| Formula | Case | Theory | Remark | ¹¹⁵In quadrupolar coupling constant C_Q [MHz] | Asymmetry parameter η of the electric field gradient tensor |
|---|---|---|---|---|---|
| non-crystalline InGaZnO$_4$ | In atom (with a share of the trapped electrons; neighbours O at 2.10, 2.12 and 2.15 Å; nearest metal Ga at 3.12 Å; 1.69 Å from the defect) at an O vacancy (charge 0; the missing O was bonded to 3 In and 1 Ga; nearest metals In at 1.7 Å, In at 2.2 Å, Ga at 2.2 Å, In at 2.3 Å and Ga at 3.5 Å) | LAK on r²SCAN geometries | such values missed their lab check, which had only other elements; a learned potential made the glass; it may ionize in a larger cell | 159 | 0.46 |